Sr2NdTaO6 [P21/c], Mg on Nd's site
functional: r2SCAN with HSE06 band edges
spectral width of the emission at T = 300 K (e⁻ capture, initial q = 0): 0.69 eV

RbNaZn2P2 [No. 164], P vacancy (VP), at the chemical potential limit most favorable to the defect
functional: r2SCAN with HSE06 band edges
remark: further charges may be stable
ΔHf (EF = E_VBM + Eg/2): 2.40 eV

MgVO2 [No. 166], (10-110) face, O termination above MgV
functional: r2SCAN+U
computed E_gap at the surface: 0.64 eV

BaCu(CO3)F2 [No. 57], neutral Ba vacancy (VBa), Ba-rich chemical potentials
functional: DFT-r2SCAN
formation enthalpy: 9.62 eV

AgCr2S4 [No. 227], (111) face, half a layer of S termination above Ag
functional: DFT-r2SCAN
work function φ: 5.73 eV

wurtzite GaN [P63mc], F on N's site next to F on N's site
functional: DFT-r2SCAN
ε(4+/2+) − Ev: 0.73 eV
ε(2+/0) − Ev: 1.97 eV

Y2O3 (yttrium oxide) [No. 206], Ga interstitial migration, bixbyite, q=+1
functional: DFT-r2SCAN
3D migration energy barrier Em: 0.53 eV

Ti3O2 [No. 167], (10-10) face, Ti3O2 termination above Ti3O2
functional: DFT-r2SCAN
surface relaxation Δz of the outer Ti atoms (relative to the slab center, outward positive): -0.15 Å
surface relaxation Δz of the outer O atoms (relative to the slab center, outward positive): -0.02 Å

PtSe4 [No. 14]
functional: r2SCAN+rVV10
layer thickness between outermost atomic planes: 3.80 Å
basal spacing of the crystal: 6.64 Å
minimum interatomic separation between neighbouring layers: 3.34 Å

orthorhombic perovskite barium plutonate, (001) face, 2 O termination above O, from the bulk band edges
functional: DFT-HSE06
IP: 5.05 eV

Rb2CuVS4 [No. 70], neutral Cu vacancy (Vac_Cu), Cu-rich chemical potentials
functional: r2SCAN+rVV10
formation enthalpy: 1.96 eV

Mg2CdSe3 [Cc], (101) surface, ending in Mg2CdSe3 over Mg2CdSe3, from the bulk band edges
functional: DFT-HSE06
electron affinity χ: 3.81 eV